compound & symmetry & theory & result \\
\hline
hexagonal AuBaSb & P-6m2 & r2SCAN+rVV10 & Bader partial charge averaged over Ba sites 1.36 e; Bader partial charge averaged over Au sites -0.84 e; Bader partial charge averaged over Sb sites -0.52 e \\
hexagonal Cu6Sr2As3 & P-62m & DFT-r2SCAN & Bader partial charge averaged over Sr sites 1.44 e; Bader partial charge averaged over Cu sites 0.04 e; Bader partial charge averaged over As sites -1.05 e \\
hexagonal NH4MgBr3 & P6_3 & r2SCAN+rVV10 & Bader partial charge averaged over N sites -1.15 e; Bader partial charge averaged over H sites 0.49 e; Bader partial charge averaged over Mg sites 1.71 e; Bader partial charge averaged over Br sites -0.84 e \\
tetragonal SnRh4La2Sb3 & P-4m2 & DFT-r2SCAN & Bader partial charge averaged over La sites 1.59 e; Bader partial charge averaged over Rh sites -0.86 e; Bader partial charge averaged over Sn sites 0.32 e; Bader partial charge averaged over Sb sites -0.02 e \\